First-principles data

With r2SCAN+rVV10, we obtain for TiSSe (space group P-3m1) a volume of 20.7 Å³ per atom.